First-principles data

NaCl-type magnesium selenide(100) surface, terminated by MgSe over MgSe
functional: DFT-r2SCAN
change in distance of the outermost Mg atoms from the slab midplane on relaxation: -0.16 Å
change in distance of the outermost Se atoms from the slab midplane on relaxation: 0.09 Å

ullmannite (nickel antimony sulfide), (100) slab, terminated by SbS over Ni
functional: DFT-r2SCAN
change in distance of the outermost S atoms from the slab midplane on relaxation: -0.09 Å
change in distance of the outermost Sb atoms from the slab midplane on relaxation: 0.06 Å

tetragonal Sn2MoO6(101) surface in P42/mnm, terminated by O over Sn, O, O and Mo
functional: r2SCAN+U
change in distance of the outermost O atoms from the slab midplane on relaxation: -0.10 Å

CaPdIn2 in Cmcm, (010) surface, ending in Ca over 2 In
functional: DFT-r2SCAN
change in distance of the outermost Ca atoms from the slab midplane on relaxation: -0.19 Å

PtCuIn4 in P4/mmm, (001) surface, ending in half a plane of Cu over 2 In
functional: DFT-r2SCAN
change in distance of the outermost Cu atoms from the slab midplane on relaxation: -0.39 Å

CrB-type SrGe in Cmcm, (110) surface, ending in Sr over Ge
functional: DFT-r2SCAN
change in distance of the outermost Sr atoms from the slab midplane on relaxation: -0.08 Å

tetragonal SrCrF4(001) surface in I4/mcm, terminated by half a layer of Cr over 2 F
functional: r2SCAN+U
change in distance of the outermost Cr atoms from the slab midplane on relaxation: -0.92 Å

monoclinic antimony trisulfide (Sb2S3) in P21/m, (21-1) slab, terminated by Sb2S3 over Sb2S3
functional: r2SCAN+rVV10
change in distance of the outermost Sb atoms from the slab midplane on relaxation: -0.07 Å